{"formula": "TcNa2I6", "sg": "R-3", "case": "Te_I, 1/24 substitution", "xc": "optB88-vdW", "remark": "doubtful: it includes the strain energy of another functional's geometry", "substitution energy [eV]": 1.23}
{"formula": "Sc5As2Se2", "sg": "Cmce", "case": "vanadium-for-Sc substitution (next to 4 As and 2 Se), 1/20 substitution", "xc": "PET-OMAD-S (machine-learned potential)", "substitution energy [eV]": 1.23}
{"formula": "HfAl6MgN8", "sg": "C2/m", "case": "Ga_Al (site 1 of 3), 1/12 substitution", "xc": "PET-MAD-S 1.6+D3(BJ) (machine-learned potential)", "substitution energy [eV]": 2.58}
{"formula": "Ga3In2PAs4", "sg": "Cm", "case": "Al_In (next to 3 As and 1 P), 1/6 substitution", "xc": "HSE", "remark": "doubtful: it includes the strain energy of another functional's geometry", "substitution energy [eV]": -0.64}